Simulation summary

MgAg2GaF7 weberite, Cl_F (next to 1 Ga), site fraction 1/28
functional: LDA
remark: doubtful: it includes the strain energy of another functional's geometry
substitutional energy: 1.26 eV

Nb2VPd9 [P4/mmm, no. 123]
functional: r2SCAN
remark: doubtful
N(E) within ~0.4 eV of EF: 0.647 states/eV per atom

ZrNi2Si2 [P4/nmm, no. 129], Hf_Zr, site fraction 1/8
functional: PBEsol
substitutional energy: 0.33 eV

LaAu2Zn2 (100) [I4/mmm, no. 139], 4.1 Å slab
functional: HSE06
workfunction: 3.77 eV

CoNiCu [P4/nmm, no. 129]
functional: PBEsol
mean atomic volume: 10.7 Å³/atom

ZrAuCu4 [F-43m, no. 216], neutral Cu_Zr, supercell size: 24 atoms
functional: r²SCAN+SOC
N(E) within ~0.4 eV of EF: 0.437 states/eV per atom

NbRu3Co2Al4 (110) [P4mm, no. 99], 4.2 Å slab
functional: HSE06
remark: doubtful: it includes the strain energy of another functional's geometry
surface energy per unit area: 2.11 J/m2

SrPt3Ga4 [P4/mmm]
functional: PET-OMat-S (machine-learned potential)
G_VRH: 21.19 GPa
VRH Young's modulus: 59.04 GPa
C11: 120.8 GPa
C12: 69.44 GPa
C13: 82.77 GPa
C33: 117.6 GPa

α-AgGaO2, Ti_Ag, site fraction 1/7
functional: PBEsol
substitutional energy: -0.78 eV

Ni3Au2In2 (0001) [R-3m, no. 166], 13.3 Å slab
functional: HSE06
remark: doubtful: it includes the strain energy of another functional's geometry
surface energy per unit area: 1.04 J/m2

Cd6SSe5 [Cmmm, no. 65], neutral H_i, 24-atom supercell, referenced to the pure elements
functional: HSE06
remark: doubtful: it includes the strain energy of another functional's geometry
formation energy: 0.71 eV

ScBiO4 (001) [P2/c, no. 13], 10.6 Å slab
functional: r2SCAN
electron affinity χ: 6.21 eV

Chevrel-phase Mo6BiSe8, S_Se (4-fold site), site fraction 1/16
functional: PBEsol
N(E) within ~0.4 eV of EF: 0.423 states/eV per atom

Sr2Pt3AuGa4 [C222], Al substituting for Ga (site 1 of 3), 1 in 12
functional: BEEF-vdW
substitutional energy: -0.23 eV

YPdZn (10-10) [P-62m, no. 189], 6.2 Å slab
functional: HSE06
workfunction: 3.15 eV

Y4SiSb2 [I-42d, no. 122], Hf_Y, site fraction 1/16
functional: r2SCAN
cell length a: 8.927 Å
c-axis lattice parameter: 9.230 Å
⟨d⟩ from the doped site to its 9 NNs: 3.195 Å
relative change in mean atomic volume: -1.528 %

Na2PdCl6 [R-3, no. 148]
functional: r²SCAN+D3(BJ)
average electron effective mass: 1.83 m_0

Ba2Ag4BiAs3 [P-4m2], neutral Ag vacancy (site 1 of 3), 30-atom cell, from the pure elements
functional: r2SCAN
formation energy: 0.72 eV

Ti2In2N [R-3m, no. 166], neutral O_i, supercell size: 35 atoms
functional: HSEsol
N(E) within ~0.4 eV of EF: 0.388 states/eV per atom

Pd2Sn3 (0001) [P6_3/mmc, no. 194], 6.5 Å slab
functional: LDA
remark: doubtful
workfunction: 4.09 eV

AlOCl [Pca2_1, no. 29], atomically thin sheet, thickness of 2 layers
functional: r²SCAN+D3(BJ)
average electron effective mass: 0.48 m_0

LaFI2, Ba_La in a sheet, site fraction 1/9
functional: optB88-vdW
workfunction: 6.53 eV

Cd6S2Se3Te [P31m, no. 157]
functional: r2SCAN
hole conductivity effective mass (directional harmonic mean): 0.338 m_0

Rb2VAs2 [Ibam], Nb substituting for V, 1 in 6
functional: PBEsol
remark: doubtful: it relaxed to a cell whose proportions differ from the given one's by over 8%
net spin magnetization integrated over the cell: 6.003 μ_B
highest spin moment of any atom: 1.275 μ_B